Computed values

According to HSE06+SOC, Hg0.25Mg0.75S0.0625Se0.9375/In0.5Al0.4375Ga0.0625P0.8125Sb0.1875 on Zn0.1875Mg0.8125Se(110) (remark: this method failed a lab check: barrier for electrons) has a conduction band step from Hg$_{0.25}$Mg$_{0.75}$S$_{0.0625}$Se$_{0.9375}$ to In$_{0.5}$Al$_{0.4375}$Ga$_{0.0625}$P$_{0.8125}$Sb$_{0.1875}$ of 0.419 eV.
At the DFT-HSE06 level, Ge_Si at the Al(001)/Si(001) interface (at a coverage of 1.69 × 10¹⁴ atoms cm⁻²) (remark: the contact is strongly strained; an idealized interface; the same calculation in r2SCAN failed its lab check) shows a segregation energy relative to bulk silicon of -0.18 eV.
At the r2SCAN+rVV10 level, cubic ScAl$_3$ (110)/orthorhombic NaAlF$_4$ (010) shows a minimum atom–atom distance between film and substrate of 2.31 Å and an interface dipole potential of 1.61 eV.
At the r2SCAN+rVV10 level, CoAl(110) on LaB6(111) (calcium hexaboride structure) shows a reversible work per unit area to separate the interface into two free surfaces of 2.25 J/m^2, an interfacial work of adhesion (bounded above by 2γ of the metal) of 2.25 J/m^2, a contact angle of 99 ° and a film–substrate separation of 1.73 Å.